1. aqueous cleavage of the Si-Si bond of SiH2(OH)-SiH2PH2 (a cluster model of phosphorus-doped silicon) by HF2⁻, 3 further explicit waters, etchant at 1 mol/L, associative path: r²SCAN-D4/SMD//B3LYP-D4 (remark: this method missed its lab check) Gibbs energy of activation at 25 °C taken as the largest increase from the reactants or any preceding minimum 65.4 kJ mol⁻¹, log10 of the pseudo-first-order Eyring rate constant per bond in s⁻¹ at 25 °C and 1 mol/L etchant 1.3
2. RhSi (rhodium silicide) (Pnma), phosphorus in an interstitial position: RPBE (remark: not checked against measurements; a host atom left its site as it relaxed; may not be converged with the cell's size; may depend on the cell's size) formation energy relative to the most stable P site in the extreme Rh-rich limit, where a native defect has zero formation energy 4.38 eV, formation energy relative to the most stable P site in the extreme Si-rich limit, where a native defect has zero formation energy 1.54 eV, ΔE_f relative to the most stable P site (midpoint chemical potentials) 2.96 eV
3. wurtzite-type AlN containing 2.08 at.% substitutional phosphorus on an anion basis, stress-free, Al48PN47 cell, single domain: r2SCAN (remark: not checked against measurements) elastic modulus C11 396 GPa, elastic modulus C12 135 GPa, elastic modulus C13 103 GPa, elastic modulus C33 374 GPa, elastic modulus C44 119 GPa
4. aqueous conversion of [WO2(C2H4NO2)(C2H5NO2)(OH)] (distorted octahedral, singlet, ligand bound by 1 amine N and 2 carboxyl O, protonated at amine N) to [WO2(C2H4NO2)2] (octahedral, singlet, ligand bound by 2 amine N and 2 carboxyl O), balanced by liquid water; ligand, in any protonation state: glycinate: r²SCAN-D4/SMD//B3LYP-D4 with no outer waters (remark: not checked against measurements) standard Gibbs energy change (ΔG°, 25 °C) 15.7 kJ mol⁻¹
5. initially bare TiN(100), after replacing 5.6 N per nm² by 3 F each, removal of one surface atom as TiF(g), 0.71 nm² cell: RPBE//r²SCAN+rVV10 (remark: not checked against measurements; a rebuilt layer, which a real surface needn't reach; an upper bound) E_rem, lowest value among the sites found, any ligands sourced from the surface 4.48 eV
6. HfZrO4 (Pc), Mn on Hf's site, net spin 2 μB at charge +1 and 3 μB at charge 0: r2SCAN (remark: the spin is unsure; may be a broken-symmetry spin state; the host also self-traps holes; from an extrapolated curve; such barriers missed their lab check, and real ones can be far lower) E_b,p (classical, CC diagram, q = 0 before capture) 0.13 eV, Marcus barrier for hole capture in charge state 0 0.14 eV
7. Si3Ge (P-4m2) with In on 1.56% of the Ge sites (1.9×10²⁰ cm⁻³), ordered alloy, periodic array of neutral dopants, at the undoped r2SCAN lattice: r2SCAN (remark: not checked against measurements) average linear lattice strain if the cell were allowed to relax 0.061 %, lattice strain Δc/c₀ at zero stress 0.080 %, fractional change in lattice spacing normal to c if the supercell were relaxed 0.052 %, doping-induced linear strain coefficient β (ε = βN) 3.25 Å3, calculated lattice-strain component of ΔE_g upon doping 0.003 eV
8. alpha-Al2O3 (R-3c), Zn on Al's site, charge +1, spin 1, about C3 symmetry, nucleus: O with 4 Al at 1.87 to 1.99 Å, 2.63 Å from the atom with the most spin, mean of 3 alike: DD-PBE0 on HSE06 geometries ¹⁷O isotropic hyperfine coupling constant -3.51 MHz, oxygen-17 anisotropic hyperfine constant b, defined by A∥ = a + 2b -4.55 MHz, eQV_zz/h at the ¹⁷O nucleus 1.53 MHz, Voronoi atomic spin population ρ 0.050 electrons
9. Ca and Ge co-doped wurtzite AlN (25% and 25% of cation sites, respectively), stress-free, one quasi-random Al24Ca12Ge12N48 cell: LDA (remark: the same calculation in r2SCAN+rVV10 missed its lab check) basal-plane high-frequency permittivity ε_∞,11, 3 ∥ c 5.31, electronic dielectric constant along [0001] 5.41
10. a single Ir adatom on Mo(110) under 3% of biaxial compression: RPBE (remark: the same calculation in r2SCAN+rVV10 missed its lab check on metal adatoms) E_ad, free-atom reference (negative for exothermic adsorption) -6.660 eV
11. BPSG (Si28B6P4O75 model, Si:B:P = 14:3:2), one NO molecule, at one cell's lowest site, centred 3.02 Å from the nearest atom of the undisturbed glass, closest contact N to O 2.90 Å: r²SCAN on r²SCAN+rVV10 geometries (remark: not checked against measurements; the glass is a bond-switching model; the search can miss sites where the gas takes an electron or reacts) E(host + dissolved gas) − E(host) − E(free gas) -0.14 eV
12. perovskite SrTiO3 supercell of 4 formula units with 1 Ti replaced by Sc and 1 H added interstitially, lowest arrangement found, stress-free, space group P1: r²SCAN+rVV10 (remark: not checked against measurements) O-projected weight of the valence band edge 0.96, fraction of Ti character at the bottom of the conduction band 0.95
13. N_O point defect in suspended monolayer SnO: dielectric-dependent range-separated hybrid r²SCAN favoured charge state q for E_F in the middle of the gap -1 e, upper limit of the stable charge-state range 1 e, lower end of the range of stable charges -1 e
14. the gas-phase reaction Rh(C5Me5)(CO)2 + NH3 → Rh(NH2)(CO)2 + C5Me5H: PBE0-D3(BJ) (remark: not checked against measurements) 298 K reaction enthalpy 185.4 kJ mol⁻¹, entropy of reaction at 298 K and 1 bar 43 J/(mol K)
15. surface decomposition of SiHI* to SiI* + H* on the Si termination of NbSi2(10-12): rev-vdW-DF2 (remark: this method missed its lab check) E_a from the adsorbed reactant 0.02 eV
16. amorphous oxide of In and Ga in the atomic ratio 1:1, Ga atom (bonded to 5 O; 4.00 Å from the defect) at interstitial H (charge -1; as a hydroxyl; nearest metals Ga at 2.5 Å, In at 2.7 Å, Ga at 2.8 Å, In at 3.1 Å and Ga at 3.3 Å): LAK on r²SCAN geometries (remark: such values missed their lab check; a learned potential made the glass; it may ionize in a larger cell; metals trap two of the electrons, and in HSE06 such forms are almost never as stable as charge +1; includes a lasting rearrangement of the glass) ⁷¹Ga QCC (C_Q) -8.3 MHz
17. tetragonal P42/nmc HfO2 with Ba substituting 6.25% of the cation sites and charge-compensating vacancies on 3.12% of the O sites, stress-free, one quasi-random Hf30Ba2O62 cell: r2SCAN (remark: the same calculation in r2SCAN+rVV10 missed its lab check; the tetragonal cell is distorted, and is tetragonal only on average) relative energy (polar Pca2_1 phase = 0) 2.3 meV per formula unit
18. the gas-phase dissociative ionization e⁻ + AlCl2(NiPr2) → AlCl(NiPr2)⁺ + Cl + 2 e⁻: PBE0-D3(BJ)//ωB97X-D3(BJ) (remark: not checked against measurements) thermodynamic threshold (T = 0 K) 11.19 eV
19. amorphous InGaZnO4 (a-InGaZnO4), Ga atom (bonded to 4 O; 3.49 Å from the defect) at an O vacancy holding one H (charge -1; as H on metal; the missing O was bonded to 1 Ga and 2 Zn; nearest metals Ga at 1.8 Å, Zn at 2.1 Å, In at 2.5 Å, Zn at 3.0 Å and Zn at 3.4 Å): HSE06 on r²SCAN geometries (remark: such values missed their lab check; a learned potential made the glass; metals trap two of the electrons, and in HSE06 such forms are almost never as stable as charge +1; includes a lasting rearrangement of the glass; the sign means little, as η is near 1) ⁷¹Ga QCC (C_Q) 14.1 MHz
20. gas-phase ion-pair formation e⁻ + MoMeF4 → MoF4⁻ + CH3⁺ + e⁻: r²SCAN-D4//ωB97X-D3(BJ) (remark: not checked against measurements) thermodynamic threshold (T = 0 K) 9.87 eV
21. Nb substituting for Hf at the 180° domain wall on (010) in ferroelectric orthorhombic (Pca2_1) HfO2, with the tetragonal pattern reversed and the polar layers in register, which is locally Pbca, charge +1, defect at (0, 0, 0) of the non-polar parent's cell, one defect per 53 Å² of wall, wall moving with oxygen crossing the cation plane: r²SCAN on r²SCAN+rVV10 geometries (remark: not checked against measurements; uncorrected for its images' field, which can attract the wall) easier-direction activation barrier for a domain-wall step across the defect 0.847 eV, domain-wall step barrier through the defect, harder direction 0.851 eV, overall activation energy for the domain wall to cross the defect, easier direction 1.000 eV, overall activation energy for the domain wall to cross the defect, harder direction 1.000 eV
22. free-standing (01-11) film of 6 cation layers cut from hexagonal (P-3m1) La2O3, indexed on a 3.9 × 3.9 × 6.1 Å cell, 2×1 cell, with 1 H2O taken up on each face per 55 Å² cell: r²SCAN on r²SCAN+rVV10 geometries (remark: the same calculation in r2SCAN+rVV10 missed its lab check) surface energy per unit area (mean of both faces, relative to the crystal and free H2O at 0 K) 0.28 J/m^2, binding energy per adsorbed H2O relative to the pristine film (negative for favorable binding) -1.616 eV
23. an isolated pair of neutral N and Tc atoms, lowest electronic state found, relative to the separate atoms: scalar-relativistic r²SCAN (remark: not checked against measurements) pair interaction energy at an interatomic distance of 0.15 Å 9895.0 eV, pair interaction energy at an interatomic distance of 0.2 Å 5828.2 eV, pair interaction energy at an interatomic distance of 0.25 Å 3681.1 eV, pair interaction energy at an interatomic distance of 0.3 Å 2410.4 eV, pair interaction energy at an interatomic distance of 0.35 Å 1635.2 eV, pair interaction energy at an interatomic distance of 0.4 Å 1148.7 eV
24. short-circuited RuO2(110)/P4mm-BaTiO3(001)/RuO2(110) heterostructure with O-terminated RuO2 at both interfaces, 11 cation planes thick, ending in TiO2, rutile RuO2 strained to fit the film, abrupt single-domain model: r²SCAN+rVV10 (remark: not checked against measurements) out-of-plane polarization at the film center normalized to the bulk value 57 %